Relaxed structures from a DFT study of Al on Zn's site near the interface of amorphous Al2O3 on amorphous InGaZn4O7

They can include metastable forms and reference structures, such as a clean host or a free molecule. Learned potentials proposed many of the starting structures, and made any amorphous part.

A periodic cell (Al53Ga11In11O155Zn43, charge +1), relaxed in r2SCAN:
273
Lattice="11 0 0 0 11 0 0 0 25.5228" pbc="T T T"
O 2.168 0.283 0.061
Al 3.613 1.309 0.121
Zn 3.579 4.36 0.066
Zn 0.561 1.33 0.196
O 5.519 3.863 0.182
O 8.556 7.73 0.18
Al 10.678 4.575 0.334
Zn 2.329 6.888 0.258
Zn 10.532 7.888 0.423
Zn 5.1 8.619 0.375
Ga 6.657 0.489 0.519
In 7.541 5.801 0.634
O 7.002 9.712 0.575
O 3.213 8.796 0.768
Zn 8.624 2.299 1.428
O 2.987 5.596 1.444
O 6.009 7.178 1.473
O 3.976 1.79 1.789
O 10.446 1.568 1.852
O 7.753 4.012 2.047
O 6.91 1.343 2.131
O 10.846 4.474 2.126
O 0.845 7.622 2.109
In 7.755 8.445 2.107
In 5.706 3.171 2.289
Zn 4.439 6.506 2.415
Zn 1.328 5.728 2.539
O 8.755 6.637 2.617
Zn 2.35 8.886 2.564
Zn 10.795 10.907 2.785
O 9.56 9.394 2.95
O 1.714 10.647 3.129
Ga 3.092 0.927 3.187
Zn 0.347 2.808 3.173
O 4.77 4.821 3.33
Zn 10.449 7.665 3.512
In 8.915 4.825 3.634
O 3.761 7.922 3.642
O 6.972 9.634 3.612
Zn 6.328 0.665 3.909
O 2.156 2.414 3.874
O 4.435 10.96 4
Zn 5.262 8.977 4.348
O 5.684 2.513 4.351
O 1.856 5.52 4.452
Ga 8.698 10.079 4.509
O 10.211 3.458 4.699
In 3.311 3.902 4.748
O 10.276 0.216 4.78
Zn 5.733 5.637 4.78
O 0.757 8.386 4.922
Zn 2.47 7.376 5.044
O 9.809 6.452 5.162
O 7.555 4.966 5.292
Zn 1.013 10.317 5.268
O 7.648 0.322 5.521
O 6.31 7.296 5.487
In 0.311 4.894 5.793
Zn 4.437 0.366 5.925
Zn 9.47 1.561 5.978
Ga 8.04 6.782 5.976
O 8.56 8.908 6.008
O 4.632 4.649 6.117
O 2.496 0.172 6.24
In 6.459 3.201 6.195
O 5.473 9.662 6.228
O 1.824 3.625 6.645
In 10.56 7.987 6.684
Al 7.144 10.035 6.685
O 3.184 7.816 6.798
Zn 1.614 1.667 6.994
O 5.341 1.574 7.081
O 8.257 2.496 7.134
Zn 5.151 7.93 7.082
O 0.552 6.211 7.441
O 0.644 9.558 7.436
O 10.783 1.545 7.58
Zn 2.638 9.6 7.582
O 8.75 6.968 7.752
Zn 4.708 5.027 8.031
O 6.3 4.019 8.237
Zn 2.335 6.78 8.2
O 7.106 9.807 8.411
Zn 9.72 2.899 8.541
Ga 1.98 3.849 8.519
O 5.587 6.752 8.507
Zn 4.255 1.203 8.606
Zn 6.993 2.234 8.716
Zn 0.073 10.939 8.664
O 2.579 2.144 8.886
Zn 7.3 5.614 8.902
O 3.911 10.281 8.894
Zn 10.255 5.737 8.973
O 3.114 5.159 9.114
O 8.816 4.49 9.347
O 0.409 4.039 9.413
In 8.458 8.531 9.392
O 2.276 7.839 9.757
O 9.649 10.184 9.764
O 5.723 1.357 9.96
Zn 5.758 10.237 9.996
O 8.568 2.041 10.054
O 1.243 0.012 10.245
O 10.376 7.208 10.233
Zn 5.514 7.275 10.372
O 7.511 7.029 10.45
In 2.898 9.633 10.71
Ga 8.597 0.382 10.821
In 2.184 1.738 10.995
Ga 1.048 7.326 11.009
Ga 8.431 3.679 11.095
Zn 3.457 5.125 11.241
O 4.804 8.854 11.217
O 7.294 10.193 11.228
O 6.611 3.927 11.327
Ga 5.44 2.485 11.38
Zn 0.423 4.419 11.381
O 3.736 3.209 11.487
Zn 10.877 10.097 11.459
O 3.52 0.337 11.815
O 9.617 4.945 11.839
Zn 8.958 6.913 11.806
O 4.937 6.155 11.928
O 1.695 5.826 11.987
O 1.218 8.842 12.036
O 9.76 0.443 12.234
O 0.733 2.683 12.156
O 9.402 8.627 12.657
Zn 6.462 5.309 12.762
O 8.453 2.661 12.862
Zn 4.754 7.854 12.975
Zn 7.759 9.579 13.019
O 5.672 1.617 13.103
Ga 10.188 2.021 13.157
Al 4.157 0.541 13.416
O 8 6.218 13.615
Zn 0.015 8.582 13.682
Zn 9.666 5.264 13.804
O 3.02 7.538 13.856
Al 2.002 6.088 14.014
Ga 7.12 2.434 14.104
Zn 1.594 2.678 14.146
Zn 4.319 3.287 14.055
O 6.351 8.319 14.097
O 2.717 4.44 14.191
O 0.212 6.66 14.202
O 3.229 1.679 14.279
O 6.181 4.079 14.32
O 4.24 9.982 14.32
O 0.244 1.231 14.39
O 10.504 3.697 14.392
O 7.215 10.637 14.583
O 1.244 9.61 14.824
Al 2.869 8.917 14.933
Al 7.58 7.31 14.973
Al 5.798 9.758 15.248
Al 0.375 10.988 15.542
O 7.807 1.891 15.745
O 9.069 7.806 15.834
O 9.717 10.412 15.937
Al 8.135 0.182 15.959
O 4.342 5.7 15.992
O 1.809 6.011 15.96
Al 0.166 6.715 16.037
O 4.589 3.254 16.144
Al 10.754 3.759 16.112
Al 2.953 4.449 16.128
Al 5.893 4.777 16.053
O 1.495 3.252 16.239
O 6.822 6.371 16.23
O 5.332 0.157 16.539
O 10.1 5.404 16.571
O 3.195 8.412 16.581
O 6.393 8.901 16.692
O 0.91 0.522 17.049
O 7.394 4.145 16.972
Al 9.736 8.963 16.965
Al 4.833 1.783 17.087
O 0.336 8.189 17.062
O 9.851 2.843 17.243
Al 3.519 6.496 17.402
Al 1.615 1.989 17.515
Al 7.956 2.518 17.523
Al 8.542 5.363 17.531
O 7.742 0.031 17.711
Al 6.427 7.458 17.795
Al 1.927 8.649 17.82
O 3.284 1.531 17.925
O 3.06 4.731 17.914
Al 6.086 10.249 17.969
O 6.158 2.326 18.193
O 5.029 6.55 18.43
O 7.786 6.597 18.566
O 2.424 7.195 18.622
O 9.472 9.427 18.664
O 2.215 10.031 18.835
O 1.092 2.931 18.911
O 8.775 1.903 19.107
Al 10.195 3.064 19.103
O 9.175 4.57 19.085
O 5.982 8.82 19.072
Al 8.939 0.14 19.239
Al 3.324 0.342 19.242
O 5.084 0.127 19.317
Al 2.502 4.172 19.462
Al 5.736 3.09 19.709
O 6.452 4.683 20.049
O 3.933 3.099 20.095
O 1.14 5.276 20.07
Al 8.185 5.612 20.145
Al 5.191 5.926 20.077
O 0.725 8.399 20.148
Al 9.997 8.494 20.059
O 10.673 0.245 20.263
Al 2.022 6.948 20.329
Al 1.181 10.134 20.416
O 9.341 6.979 20.468
O 3.571 5.573 20.641
Al 5.038 8.644 20.567
O 7.749 10.802 20.556
Al 6.096 0.339 20.848
O 2.446 0.418 20.788
O 10.539 3.018 20.947
O 3.305 8.335 20.977
O 5.899 2.061 21.14
O 5.848 7.155 21.19
Al 0.577 4.348 21.43
O 9.51 9.177 21.644
Al 10.747 1.416 21.675
O 5.295 9.985 21.665
Al 4.252 2.622 21.838
O 8.358 5.534 22.023
O 2.189 3.747 22.072
O 1.828 6.622 22.142
Al 9.02 7.284 22.187
Al 8.398 10.479 22.226
O 0.951 10.055 22.358
O 9.236 1.117 22.53
Al 3.285 5.326 22.512
Al 2.355 0.307 22.577
Al 2.966 8.069 22.741
O 3.96 1.146 22.778
O 4.706 4.066 22.823
O 6.836 0.316 23.016
O 1.072 1.595 22.955
O 10.783 4.815 22.962
O 7.627 7.911 23.017
Al 5.963 7.21 23.08
O 4.199 6.826 23.169
Al 8.954 4.566 23.33
O 10.422 7.486 23.283
O 7.55 3.366 23.406
Al 10.609 9.303 23.369
Al 5.068 10.573 23.394
O 3.252 9.848 23.502
Al 7.905 1.647 23.562
Al 0.797 6.347 23.645
Al 1.662 3.236 23.794
O 8.958 9.934 23.896
Al 6.032 4.192 24.002
O 2.297 5.08 24.114
O 5.751 8.857 24.095
O 6.504 5.864 24.219
O 1.921 7.867 24.21
Al 7.697 8.874 24.55
O 3.005 2.697 24.831
Al 2.113 9.555 25.015
O 5.046 0.403 25.112
O 0.382 3.151 25.099
O 9.071 4.737 25.115
O 0.288 9.532 25.089
O 8.033 1.466 25.289
O 0.355 6.139 25.429

A periodic cell (Al53Ga11In11O155Zn43, charge +1), relaxed in HSE06:
273
Lattice="11 0 0 0 11 0 0 0 25.5228" pbc="T T T"
O 2.177 0.297 0.025
Al 3.618 1.326 0.055
Zn 3.578 4.361 0.051
Zn 0.554 1.33 0.158
O 5.516 3.861 0.173
O 8.564 7.754 0.176
Al 10.687 4.586 0.315
Zn 2.31 6.907 0.26
Zn 10.535 7.903 0.412
Zn 5.092 8.624 0.36
Ga 6.655 0.493 0.479
O 7.002 9.721 0.561
In 7.571 5.83 0.653
O 3.198 8.806 0.758
Zn 8.62 2.302 1.396
O 2.993 5.604 1.428
O 6.008 7.199 1.451
O 3.966 1.829 1.721
O 10.436 1.554 1.819
O 7.767 3.994 2.047
O 6.886 1.342 2.093
O 10.856 4.479 2.103
O 0.83 7.613 2.107
In 7.752 8.465 2.095
In 5.732 3.167 2.271
Zn 4.453 6.499 2.389
Zn 1.335 5.728 2.531
O 8.662 6.612 2.59
Zn 2.337 8.885 2.564
Zn 10.689 10.896 2.774
O 9.516 9.372 2.956
Ga 3.038 0.944 3.058
Zn 0.326 2.796 3.14
O 1.656 10.668 3.081
O 4.809 4.807 3.312
Zn 10.439 7.676 3.527
In 8.943 4.814 3.62
O 3.779 7.917 3.62
O 6.952 9.637 3.614
Zn 6.303 0.623 3.847
O 2.166 2.429 3.817
O 4.379 10.998 3.884
O 5.732 2.484 4.369
O 1.903 5.485 4.438
Zn 5.306 8.911 4.382
Ga 8.619 9.986 4.611
O 10.204 3.393 4.673
In 3.335 3.898 4.669
O 10.2 0.162 4.791
Zn 5.746 5.628 4.797
O 0.856 8.381 4.881
O 9.935 6.284 5.045
Zn 2.535 7.34 5.038
Zn 0.977 10.319 5.159
O 7.575 5.002 5.276
O 6.29 7.317 5.478
O 7.597 0.245 5.584
In 0.344 4.821 5.745
O 8.877 8.581 5.75
Zn 4.185 0.36 5.756
Ga 8.085 6.833 5.88
Zn 9.435 1.491 6.012
O 4.637 4.564 6.086
O 2.363 0.164 6.247
In 6.504 3.199 6.176
O 5.261 9.711 6.212
In 10.684 7.909 6.6
O 1.802 3.584 6.656
O 3.186 7.758 6.819
Al 6.506 10.768 6.905
O 5.458 1.258 7.041
Zn 1.53 1.657 7.052
Zn 5.172 7.963 7.08
O 8.213 2.444 7.158
O 0.536 6.145 7.429
O 0.649 9.436 7.533
O 10.718 1.472 7.625
Zn 2.62 9.558 7.574
O 8.677 6.941 7.715
Zn 4.694 5.069 7.982
O 6.272 4.02 8.164
Zn 2.297 6.77 8.229
O 6.931 9.995 8.416
Ga 1.974 3.837 8.522
O 5.598 6.762 8.499
Zn 4.243 1.168 8.609
Zn 9.737 2.873 8.587
Zn 0.022 10.84 8.685
Zn 7.036 2.382 8.841
Zn 7.324 5.654 8.815
O 2.581 2.123 8.869
O 3.849 10.278 8.903
Zn 10.253 5.722 8.99
O 3.116 5.132 9.089
In 8.305 8.59 9.094
O 8.783 4.484 9.345
O 0.404 3.998 9.426
O 9.522 10.127 9.741
O 2.358 7.77 9.823
O 5.685 1.433 9.939
O 8.582 2.059 10.096
Zn 5.712 10.308 10.141
O 10.471 7.129 10.277
O 1.199 10.979 10.259
O 7.539 7.166 10.367
Zn 5.527 7.288 10.377
In 2.865 9.622 10.712
Ga 8.585 0.388 10.847
In 2.153 1.705 10.989
Ga 8.428 3.694 11.133
Ga 1.111 7.279 11.058
O 4.786 8.862 11.223
Zn 3.478 5.115 11.265
Ga 5.403 2.496 11.409
O 6.606 3.914 11.351
Zn 0.416 4.416 11.405
Zn 10.797 9.98 11.43
O 7.196 10.396 11.382
O 3.699 3.195 11.456
Zn 8.983 6.992 11.709
O 3.521 0.334 11.802
O 9.604 4.956 11.84
O 4.963 6.166 11.928
O 1.725 5.786 12.04
O 1.228 8.824 12.042
O 9.817 0.453 12.184
O 0.74 2.673 12.161
O 9.43 8.673 12.648
Zn 6.472 5.311 12.792
O 8.462 2.649 12.89
Zn 4.753 7.869 12.982
Zn 7.767 9.594 13.047
O 5.639 1.65 13.132
Ga 10.198 2.003 13.145
Al 4.134 0.544 13.417
O 8.005 6.263 13.599
Zn 0.038 8.586 13.704
Zn 9.674 5.311 13.797
O 3.027 7.548 13.881
Ga 7.125 2.433 14.127
Zn 4.322 3.256 14.122
Al 2.026 6.087 14.05
O 6.355 8.345 14.103
Zn 1.577 2.704 14.16
O 2.741 4.442 14.229
O 0.239 6.679 14.231
O 3.193 1.671 14.267
O 6.193 4.079 14.345
O 4.239 9.998 14.335
O 0.205 1.266 14.435
O 10.532 3.748 14.391
O 7.22 10.655 14.617
O 1.252 9.643 14.84
Al 7.573 7.326 14.977
Al 2.869 8.932 14.952
Al 5.8 9.777 15.262
Al 0.376 0.012 15.566
O 7.806 1.898 15.774
O 9.05 7.834 15.838
Al 8.135 0.19 15.992
O 4.347 5.693 16.017
O 1.828 6.016 15.987
O 9.722 10.429 15.963
Al 10.763 3.783 16.11
Al 5.902 4.787 16.068
Al 0.194 6.718 16.059
O 4.597 3.246 16.171
Al 2.962 4.449 16.155
O 6.81 6.385 16.225
O 1.498 3.268 16.259
O 5.335 0.168 16.56
O 10.11 5.427 16.586
O 3.188 8.418 16.593
O 6.371 8.905 16.701
O 7.401 4.166 16.982
Al 9.735 8.97 16.969
O 0.916 0.548 17.067
Al 4.847 1.785 17.125
O 0.336 8.197 17.066
O 9.852 2.888 17.248
Al 3.517 6.497 17.414
Al 1.623 2.009 17.533
Al 7.968 2.546 17.532
Al 8.561 5.366 17.548
O 7.74 0.015 17.731
Al 6.424 7.46 17.795
Al 1.925 8.652 17.832
O 3.289 1.539 17.945
O 3.069 4.734 17.936
Al 6.086 10.246 17.979
O 6.174 2.344 18.214
O 5.026 6.562 18.44
O 7.785 6.598 18.562
O 2.419 7.197 18.627
O 9.484 9.432 18.668
O 2.215 10.035 18.84
O 1.097 2.947 18.926
O 8.797 1.901 19.088
Al 10.203 3.076 19.105
O 9.173 4.577 19.102
O 5.986 8.822 19.079
Al 8.942 0.141 19.239
Al 3.326 0.339 19.247
O 5.087 0.133 19.32
Al 2.51 4.185 19.485
Al 5.741 3.103 19.725
O 3.944 3.112 20.11
O 6.451 4.697 20.058
O 1.141 5.289 20.075
Al 8.18 5.627 20.149
Al 5.19 5.935 20.082
Al 10.003 8.506 20.063
O 0.729 8.408 20.15
O 10.673 0.249 20.264
Al 2.027 6.955 20.332
Al 1.179 10.143 20.418
O 9.328 6.999 20.465
O 3.573 5.578 20.643
Al 5.045 8.644 20.568
O 7.755 10.812 20.556
O 2.444 0.421 20.785
Al 6.103 0.345 20.85
O 10.539 3.024 20.946
O 3.315 8.333 20.974
O 5.905 2.067 21.147
O 5.851 7.159 21.195
Al 0.574 4.357 21.425
O 9.514 9.186 21.645
Al 10.749 1.422 21.667
O 5.298 9.99 21.657
Al 4.262 2.63 21.847
O 8.366 5.549 22.021
O 2.186 3.762 22.059
O 1.835 6.631 22.137
Al 9.021 7.297 22.185
Al 8.405 10.491 22.223
O 0.948 10.073 22.354
O 9.238 1.127 22.523
Al 3.284 5.333 22.51
Al 2.352 0.317 22.57
Al 2.976 8.069 22.735
O 3.958 1.149 22.772
O 4.71 4.074 22.83
O 1.07 1.608 22.942
O 6.839 0.323 22.997
O 10.783 4.821 22.959
O 7.63 7.917 23.017
Al 5.969 7.213 23.083
O 4.205 6.827 23.169
Al 8.953 4.587 23.334
O 10.428 7.494 23.271
O 7.555 3.382 23.403
Al 10.613 9.309 23.358
Al 5.068 10.569 23.378
Al 7.9 1.662 23.537
O 3.254 9.851 23.485
Al 0.804 6.356 23.634
Al 1.651 3.257 23.773
O 8.961 9.942 23.888
Al 6.04 4.209 24.009
O 2.291 5.093 24.102
O 5.753 8.864 24.083
O 6.518 5.875 24.232
O 1.924 7.877 24.195
Al 7.702 8.882 24.543
O 2.997 2.714 24.79
Al 2.115 9.564 24.994
O 5.048 0.405 25.083
O 0.383 3.16 25.085
O 9.074 4.753 25.116
O 0.294 9.544 25.072
O 8.025 1.472 25.26
O 0.358 6.152 25.415

A periodic cell (Al53Ga11In11O155Zn43, net moment 1 μB), relaxed in HSE06:
273
Lattice="11 0 0 0 11 0 0 0 25.5228" pbc="T T T"
Al 3.611 1.33 0.038
Zn 3.561 4.378 0.042
Zn 0.547 1.335 0.17
O 5.499 3.86 0.16
O 8.551 7.75 0.164
Al 10.675 4.577 0.318
Zn 2.234 6.96 0.35
Zn 10.509 7.896 0.411
Zn 5.081 8.616 0.364
Ga 6.638 0.487 0.486
O 6.995 9.717 0.559
In 7.559 5.816 0.662
O 3.19 8.834 0.763
Zn 8.604 2.291 1.403
O 2.982 5.606 1.422
O 5.994 7.197 1.442
O 3.957 1.821 1.704
O 10.42 1.54 1.806
O 7.745 3.981 2.038
O 6.87 1.337 2.094
O 10.849 4.463 2.103
O 0.856 7.595 2.087
In 7.747 8.452 2.099
In 5.71 3.166 2.276
Zn 4.448 6.489 2.394
Zn 1.341 5.687 2.56
O 8.645 6.585 2.553
Zn 2.35 8.89 2.59
Zn 10.681 10.885 2.769
O 9.524 9.344 2.958
Ga 3.039 0.947 3.057
Zn 0.315 2.776 3.148
O 1.654 10.669 3.064
O 4.803 4.806 3.317
Zn 10.467 7.667 3.522
In 8.931 4.801 3.614
O 3.785 7.915 3.623
O 6.965 9.632 3.615
O 2.156 2.42 3.813
Zn 6.314 0.625 3.858
O 4.384 10.988 3.87
O 5.705 2.478 4.378
Zn 5.307 8.924 4.382
O 1.9 5.481 4.456
Ga 8.628 9.985 4.622
O 10.179 3.359 4.685
In 3.334 3.883 4.702
O 10.204 0.162 4.78
Zn 5.748 5.64 4.794
O 0.878 8.395 4.867
O 9.93 6.3 5.022
Zn 2.547 7.324 5.048
Zn 0.995 10.339 5.138
O 7.576 5.002 5.274
O 6.306 7.33 5.471
O 7.594 0.256 5.57
Zn 4.202 0.396 5.738
In 0.33 4.81 5.759
O 8.882 8.602 5.795
Ga 8.101 6.835 5.877
Zn 9.467 1.562 5.962
O 4.657 4.584 6.096
O 2.38 0.169 6.239
In 6.506 3.213 6.177
O 5.262 9.727 6.214
In 10.714 7.928 6.591
O 1.834 3.587 6.66
O 3.201 7.762 6.825
Al 6.514 10.781 6.9
O 5.47 1.27 7.049
Zn 1.542 1.665 7.042
Zn 5.186 7.963 7.068
O 8.216 2.444 7.155
O 0.546 6.163 7.434
O 10.729 1.481 7.613
O 0.68 9.436 7.554
Zn 2.65 9.573 7.553
O 8.668 6.914 7.719
Zn 4.701 5.079 7.987
O 6.275 4.021 8.185
Zn 2.306 6.782 8.238
O 6.939 10.016 8.418
Ga 1.984 3.843 8.525
O 5.603 6.774 8.503
Zn 4.248 1.176 8.604
Zn 9.737 2.884 8.566
Zn 0.024 10.85 8.673
Zn 7.04 2.37 8.832
Zn 7.329 5.653 8.806
O 2.591 2.13 8.89
O 3.862 10.285 8.911
Zn 10.261 5.728 8.974
O 3.127 5.134 9.113
In 8.31 8.588 9.053
O 0.417 4.002 9.437
O 8.792 4.489 9.355
O 9.525 10.122 9.741
O 5.686 1.438 9.945
O 2.391 7.754 9.852
O 8.591 2.06 10.095
Zn 5.72 10.312 10.135
O 10.491 7.116 10.288
O 1.199 10.981 10.26
O 7.548 7.188 10.366
Zn 5.537 7.301 10.376
In 2.869 9.628 10.705
Ga 8.59 0.386 10.84
In 2.153 1.711 10.989
Ga 8.435 3.696 11.124
Ga 1.127 7.273 11.069
Zn 3.486 5.122 11.241
O 4.792 8.873 11.231
Ga 5.409 2.498 11.412
O 6.616 3.911 11.366
Zn 0.418 4.421 11.402
Zn 10.801 9.973 11.412
O 7.188 10.425 11.397
O 3.708 3.201 11.502
Zn 8.993 6.998 11.692
O 3.51 0.337 11.814
O 9.605 4.956 11.849
O 4.968 6.17 11.928
O 1.228 8.824 12.048
O 1.732 5.783 12.064
O 9.821 0.443 12.183
O 0.741 2.675 12.17
O 9.426 8.668 12.657
Zn 6.478 5.316 12.789
O 8.468 2.647 12.898
Zn 4.75 7.871 12.975
Zn 7.766 9.596 13.041
O 5.636 1.651 13.145
Ga 10.198 1.994 13.136
Al 4.127 0.549 13.424
O 8.003 6.262 13.61
Zn 0.04 8.59 13.7
Zn 9.675 5.317 13.796
O 3.029 7.549 13.889
Al 2.028 6.087 14.044
Ga 7.125 2.436 14.126
Zn 4.316 3.261 14.096
O 6.348 8.344 14.107
Zn 1.572 2.71 14.157
O 2.738 4.443 14.243
O 0.244 6.685 14.245
O 3.187 1.672 14.284
O 6.191 4.081 14.346
O 4.236 10.002 14.34
O 0.193 1.275 14.448
O 10.541 3.762 14.398
O 7.221 10.649 14.622
O 1.251 9.649 14.843
Al 7.567 7.327 14.978
Al 2.867 8.937 14.953
Al 5.797 9.775 15.26
Al 0.374 0.016 15.57
O 7.801 1.896 15.778
O 9.033 7.841 15.85
Al 8.132 0.189 15.994
O 4.348 5.692 16.02
O 1.839 6.02 16.002
O 9.721 10.433 15.969
Al 10.764 3.789 16.114
Al 5.899 4.785 16.063
Al 0.205 6.717 16.067
O 4.594 3.247 16.167
Al 2.969 4.441 16.156
O 6.81 6.384 16.231
O 1.497 3.27 16.267
O 5.332 0.169 16.561
O 10.112 5.435 16.597
O 3.183 8.424 16.596
O 6.352 8.903 16.704
O 7.399 4.168 16.979
Al 9.731 8.972 16.971
O 0.913 0.55 17.072
Al 4.843 1.786 17.12
O 0.333 8.2 17.068
O 9.85 2.892 17.248
Al 3.503 6.494 17.409
Al 1.621 2.011 17.537
Al 7.965 2.55 17.529
Al 8.553 5.374 17.545
O 7.735 0.005 17.732
Al 6.414 7.46 17.795
Al 1.922 8.656 17.834
O 3.287 1.538 17.945
O 3.069 4.729 17.94
Al 6.078 10.246 17.981
O 6.171 2.344 18.21
O 5.014 6.566 18.439
O 7.774 6.599 18.567
O 2.41 7.197 18.625
O 9.482 9.431 18.67
O 2.213 10.036 18.843
O 1.092 2.946 18.93
O 8.792 1.899 19.082
Al 10.196 3.077 19.102
O 9.162 4.577 19.099
O 5.982 8.822 19.081
Al 8.936 0.139 19.238
O 5.084 0.134 19.324
Al 3.324 0.341 19.251
Al 2.508 4.187 19.493
Al 5.735 3.098 19.723
O 3.94 3.104 20.107
O 6.443 4.692 20.052
O 1.131 5.293 20.071
Al 8.172 5.627 20.149
Al 5.182 5.93 20.077
O 0.725 8.41 20.148
Al 9.999 8.504 20.064
O 10.667 0.25 20.262
Al 2.021 6.957 20.332
Al 1.173 10.145 20.421
O 9.326 6.997 20.464
O 3.564 5.571 20.635
Al 5.039 8.637 20.567
O 7.752 10.808 20.554
O 2.439 0.42 20.787
Al 6.101 0.341 20.862
O 10.525 3.025 20.94
O 3.311 8.325 20.974
O 5.901 2.065 21.145
O 5.849 7.152 21.188
Al 0.562 4.358 21.42
O 9.512 9.185 21.643
Al 10.74 1.424 21.665
O 5.291 9.981 21.655
Al 4.256 2.624 21.844
O 2.178 3.757 22.039
O 8.36 5.547 22.017
O 1.83 6.633 22.134
Al 9.02 7.292 22.186
Al 8.402 10.486 22.222
O 0.94 10.073 22.355
O 9.229 1.126 22.52
Al 3.276 5.326 22.504
Al 2.342 0.316 22.576
Al 2.974 8.057 22.741
O 3.952 1.143 22.766
O 4.704 4.071 22.817
O 1.062 1.612 22.927
O 6.831 0.319 22.982
O 10.773 4.818 22.951
O 7.625 7.921 23.006
Al 5.967 7.205 23.079
O 4.205 6.815 23.156
Al 8.943 4.584 23.333
O 10.43 7.489 23.264
O 7.545 3.378 23.392
Al 10.607 9.303 23.36
Al 5.059 10.556 23.378
Al 7.889 1.658 23.536
O 3.249 9.839 23.474
Al 0.811 6.349 23.643
Al 1.642 3.259 23.765
O 8.954 9.939 23.885
Al 6.03 4.206 24.005
O 2.272 5.081 24.082
O 5.744 8.856 24.081
O 6.521 5.869 24.217
O 1.932 7.861 24.208
Al 7.691 8.879 24.543
O 2.997 2.721 24.772
Al 2.109 9.562 24.989
O 5.039 0.4 25.071
O 0.377 3.159 25.076
O 9.065 4.743 25.11
O 0.289 9.527 25.069
O 8.004 1.466 25.256
O 0.338 6.145 25.41
O 2.164 0.306 25.497
